Crystal, Symmetry, Theory, Result, measured
orthorhombic Cs2O4SnTi, Pmmn, r2SCAN shifted to the HSE06 gap, static refractive index n(0) 1.95; high-frequency relative permittivity 3.81; n(589 nm) 2.02; birefringence in the long-wavelength limit 0.117; birefringence Δn at 589 nm 0.137; Abbe's number 20, -
monoclinic CHKN4O, P21/c, r2SCAN+rVV10 shifted to the HSE06 gap, static refractive index n(0) 1.66; high-frequency relative permittivity 2.75; n(589 nm) 1.68; birefringence in the long-wavelength limit 0.301; birefringence Δn at 589 nm 0.323; Abbe's number 38, -
orthorhombic CuKO2Rb2, Pnnm, r2SCAN shifted to the HSE06 gap, static refractive index n(0) 1.78; high-frequency relative permittivity 3.17; n(589 nm) 1.84; birefringence in the long-wavelength limit 0.040; birefringence Δn at 589 nm 0.053; Abbe's number 16, -
triclinic C12H26N6O8, P-1, r2SCAN+rVV10 shifted to the HSE06 gap, static refractive index n(0) 1.62; high-frequency relative permittivity 2.61; n(589 nm) 1.63; birefringence in the long-wavelength limit 0.236; birefringence Δn at 589 nm 0.247; Abbe's number 58, -
CsSb2F7, C2/c, r2SCAN shifted to the HSE06 gap, static refractive index n(0) 1.62; high-frequency relative permittivity 2.62; n(589 nm) 1.64; birefringence in the long-wavelength limit 0.066; birefringence Δn at 589 nm 0.072; Abbe's number 41, -
hexagonal BiCs4Li2Sb, P-6m2, r2SCAN shifted to the HSE06 gap + SOC, static refractive index n(0) 2.74; high-frequency relative permittivity 7.49; n(589 nm) 2.81; birefringence in the long-wavelength limit 0.124; birefringence Δn at 589 nm 0.311; photon energy hν at the 1 per micron onset of direct absorption 1.07 eV, -
tetragonal polonium(IV) fluoride (PoF4), I41/amd, r2SCAN shifted to the HSE06 gap + SOC, static refractive index n(0) 1.85; high-frequency relative permittivity 3.41; n(589 nm) 1.89; birefringence in the long-wavelength limit 0.046; birefringence Δn at 589 nm 0.053; Abbe's number 24, -
CsV2MoO8, P-1, r2SCAN+U shifted to the HSE06 gap, static refractive index n(0) 2.15; high-frequency relative permittivity 4.62; n(589 nm) 2.19; birefringence in the long-wavelength limit 0.151; birefringence Δn at 589 nm 0.328; photon energy hν at the 1 per micron onset of direct absorption 1.40 eV, -
cubic ClCuH3N, I213, r2SCAN+rVV10 shifted to the HSE06 gap, static refractive index n(0) 1.80; high-frequency relative permittivity 3.23; n(589 nm) 1.84; Abbe's number 29; photon energy hν at the 1 per micron onset of direct absorption 4.83 eV; theoretical absorption edge offset above E_g 1.16 eV, -
orthorhombic BiSbSe3, Pnma, r2SCAN+rVV10 shifted to the HSE06 gap, static refractive index n(0) 3.77; high-frequency relative permittivity 14.2; n(589 nm) 5.08; birefringence in the long-wavelength limit 0.309; birefringence Δn at 589 nm 0.650; photon energy hν at the 1 per micron onset of direct absorption 1.56 eV, -
Ba2LaGaS5, P-1, r2SCAN+rVV10 shifted to the HSE06 gap, static refractive index n(0) 2.25; high-frequency relative permittivity 5.05; n(589 nm) 2.35; birefringence in the long-wavelength limit 0.050; birefringence Δn at 589 nm 0.057; Abbe's number 17, -
monoclinic CuMnO2, C2/m, r2SCAN+U shifted to the HSE06 gap, static refractive index n(0) 2.52; high-frequency relative permittivity 6.37; n(589 nm) 2.89; birefringence in the long-wavelength limit 0.493; birefringence Δn at 589 nm 0.755; photon energy hν at the 1 per micron onset of direct absorption 2.35 eV, -
BeCl2·4H2O, P21/c, r2SCAN+rVV10 shifted to the HSE06 gap, static refractive index n(0) 1.54; high-frequency relative permittivity 2.36; n(589 nm) 1.55; birefringence in the long-wavelength limit 0.020; birefringence Δn at 589 nm 0.021; Abbe's number 60, "BeCl2(H2O)4 (phase not stated): refractive index = 1.513 (at 589 nm, middle principal value)"
RbCuHF6, P1, r2SCAN shifted to the HSE06 gap, static refractive index n(0) 1.64; high-frequency relative permittivity 2.70; n(589 nm) 1.72; birefringence in the long-wavelength limit 0.176; birefringence Δn at 589 nm 0.217; Abbe's number 9.6, -
orthorhombic CdFrHoSe3, Cmcm, r2SCAN+rVV10 shifted to the HSE06 gap, static refractive index n(0) 2.33; high-frequency relative permittivity 5.42; n(589 nm) 2.47; birefringence in the long-wavelength limit 0.121; birefringence Δn at 589 nm 0.157; Abbe's number 12, -
trigonal F6Fr2Os, P-3m1, r2SCAN shifted to the HSE06 gap, static refractive index n(0) 1.60; high-frequency relative permittivity 2.57; n(589 nm) 1.62; birefringence in the long-wavelength limit 0.023; birefringence Δn at 589 nm 0.024; photon energy hν at the 1 per micron onset of direct absorption 3.86 eV, -
monoclinic Cl5ITl6, C2/m, r2SCAN+rVV10 shifted to the HSE06 gap, static refractive index n(0) 2.18; high-frequency relative permittivity 4.75; n(589 nm) 2.30; birefringence in the long-wavelength limit 0.025; birefringence Δn at 589 nm 0.024; Abbe's number 12, -
monoclinic AtMnO2Sb, P21/m, r2SCAN+rVV10 shifted to the HSE06 gap, static refractive index n(0) 2.42; high-frequency relative permittivity 5.85; n(589 nm) 2.62; birefringence in the long-wavelength limit 0.213; birefringence Δn at 589 nm 0.270; photon energy hν at the 1 per micron onset of direct absorption 2.67 eV, -
tetragonal CuOSSb, P4/nmm, r2SCAN shifted to the HSE06 gap, static refractive index n(0) 3.35; high-frequency relative permittivity 11.2; n(589 nm) 4.32; birefringence in the long-wavelength limit 0.156; birefringence Δn at 589 nm 0.022; photon energy hν at the 1 per micron onset of direct absorption 1.54 eV, -
triclinic C18H16FNO2S2, P-1, r2SCAN+rVV10 shifted to the HSE06 gap, static refractive index n(0) 1.81; high-frequency relative permittivity 3.28; n(589 nm) 1.87; birefringence in the long-wavelength limit 0.397; birefringence Δn at 589 nm 0.465; Abbe's number 19, -
orthorhombic ordered FrI0.25Cl0.75, Cmmm, r2SCAN+rVV10 shifted to the HSE06 gap, static refractive index n(0) 1.65; high-frequency relative permittivity 2.73; n(589 nm) 1.68; birefringence in the long-wavelength limit 0.003; birefringence Δn at 589 nm 0.004; Abbe's number 37, -
monoclinic Cs2F7Pb2Tl, C2/m, r2SCAN shifted to the HSE06 gap, static refractive index n(0) 1.71; high-frequency relative permittivity 2.92; n(589 nm) 1.74; birefringence in the long-wavelength limit 0.020; birefringence Δn at 589 nm 0.023; Abbe's number 28, -
monoclinic Bi2CaO5, P21/c, r2SCAN shifted to the HSE06 gap, static refractive index n(0) 2.09; high-frequency relative permittivity 4.36; n(589 nm) 2.48; birefringence in the long-wavelength limit 0.244; birefringence Δn at 589 nm 0.875; photon energy hν at the 1 per micron onset of direct absorption 2.16 eV, -
hexagonal Ca6MnN5, P63/mcm, r2SCAN shifted to the HSE06 gap, static refractive index n(0) 2.30; high-frequency relative permittivity 5.27; n(589 nm) 2.49; birefringence in the long-wavelength limit 0.031; birefringence Δn at 589 nm 0.146; photon energy hν at the 1 per micron onset of direct absorption 2.58 eV, -
triclinic O10SnTi4, P-1, r2SCAN shifted to the HSE06 gap, static refractive index n(0) 2.32; high-frequency relative permittivity 5.38; n(589 nm) 2.41; birefringence in the long-wavelength limit 0.185; birefringence Δn at 589 nm 0.199; Abbe's number 19, -
monoclinic manganese hexafluorozirconate (MnZrF6), C2/m, r2SCAN+U+rVV10 shifted to the HSE06 gap, static refractive index n(0) 1.52; high-frequency relative permittivity 2.32; n(589 nm) 1.54; birefringence in the long-wavelength limit 0.078; birefringence Δn at 589 nm 0.082; Abbe's number 67, -
orthorhombic Br3RbZn, Cmc21, r2SCAN+rVV10 shifted to the HSE06 gap, static refractive index n(0) 1.78; high-frequency relative permittivity 3.16; n(589 nm) 1.81; birefringence in the long-wavelength limit 0.048; birefringence Δn at 589 nm 0.053; Abbe's number 32, -
tetragonal CaMg14NiO16, P4/mmm, r2SCAN+U shifted to the HSE06 gap, static refractive index n(0) 1.72; high-frequency relative permittivity 2.95; n(589 nm) 1.73; birefringence in the long-wavelength limit 0.014; birefringence Δn at 589 nm 0.016; Abbe's number 60, -
ZnAlON, Pca21, r2SCAN shifted to the HSE06 gap, static refractive index n(0) 1.96; high-frequency relative permittivity 3.82; n(589 nm) 2.00; birefringence in the long-wavelength limit 0.013; birefringence Δn at 589 nm 0.015; Abbe's number 30, -
tetragonal AgO2PoRb5, P4/mmm, r2SCAN shifted to the HSE06 gap + SOC, static refractive index n(0) 1.89; high-frequency relative permittivity 3.59; n(589 nm) 2.05; birefringence in the long-wavelength limit 0.102; birefringence Δn at 589 nm 0.146; photon energy hν at the 1 per micron onset of direct absorption 2.37 eV, -
(XeF2)(IF5), I4/m, r2SCAN+rVV10 shifted to the HSE06 gap, static refractive index n(0) 1.65; high-frequency relative permittivity 2.72; n(589 nm) 1.67; birefringence in the long-wavelength limit 0.220; birefringence Δn at 589 nm 0.237; Abbe's number 38, -
orthorhombic Ba3In2O9W, Immm, r2SCAN shifted to the HSE06 gap, static refractive index n(0) 2.07; high-frequency relative permittivity 4.30; n(589 nm) 2.13; birefringence in the long-wavelength limit 0.006; birefringence Δn at 589 nm 0.007; Abbe's number 28, -